Simulation summary

At the DFT-r2SCAN level, Ti2VIr (Fm-3m) shows a magnitude of the spin contribution to the vanadium magnetic moment in the presence of SOC of 1.82 Bohr magnetons and a total ms (with SOC) of 1.88 μB per formula unit.

At the DFT-r2SCAN level, Au3Hf5 (#123) shows a magnitude of the spin contribution to the hafnium magnetic moment in the presence of SOC of 0.00 Bohr magnetons.

At the DFT-r2SCAN level, Re3Gd2B6 (#15) shows a magnitude of the spin contribution to the gadolinium magnetic moment in the presence of SOC of 6.95 Bohr magnetons and a total ms (with SOC) of 13.83 μB per formula unit.

According to DFT-r2SCAN, AgPdPtF6 (P42nm) has a magnitude of the spin contribution to the palladium magnetic moment in the presence of SOC of 0.90 Bohr magnetons and a total ms (with SOC) of 0.99 μB per formula unit.

According to DFT-r2SCAN, TcBi2CaO6 (#14) has a magnitude of the spin contribution to the technetium magnetic moment in the presence of SOC of 1.71 Bohr magnetons.

According to DFT-r2SCAN, ZnFeTa4 (#124) has a magnitude of the spin contribution to the iron magnetic moment in the presence of SOC of 1.62 Bohr magnetons.

According to DFT-r2SCAN, Fe2Ta (#227) has a magnitude of the spin contribution to the tantalum magnetic moment in the presence of SOC of 0.28 Bohr magnetons, a magnitude of the spin contribution to the iron magnetic moment in the presence of SOC of 2.36 Bohr magnetons and a total ms (with SOC) of 4.09 μB per formula unit.

According to DFT-r2SCAN, PtFe2 (#62) has a magnitude of the spin contribution to the iron magnetic moment in the presence of SOC of 3.09 Bohr magnetons, a magnitude of the spin contribution to the platinum magnetic moment in the presence of SOC of 0.38 Bohr magnetons and a total ms (with SOC) of 6.30 μB per formula unit.